First-principles data

When a neutral S-site vacancy (site 2 of 2) in ordered Ba<sub>0.5</sub>Sr<sub>0.5</sub>CuSF (space group No. 99) (32-atom simulation cell, with respect to the elemental phases) is calculated with WC (remark: doubtful: it includes the strain energy of another functional's geometry), the formation energy E<sub>f</sub> is 3.84 eV.
We ran rSCAN on the (001) surface of KCl3 (space group P-1) (22.8 Å film) and found that its calculated minimum direct band gap is 2.705 eV.
When the Sc<sub>3</sub>P<sub>2</sub> (010) surface (space group No. 62) (3.7 Å slab) is calculated with r²SCAN+D3(BJ)-ATM, the mean density of states in a window of roughly ±0.2 eV centred on E<sub>F</sub> is 1.383 states/eV per atom.
We ran MACE-MPA-0+D3(BJ) (machine-learned potential) on Sn at the Ge position in GeS<sub>2</sub> (space group No. 137) (site fraction 1/8) and found that its substitution energy is -0.13 eV.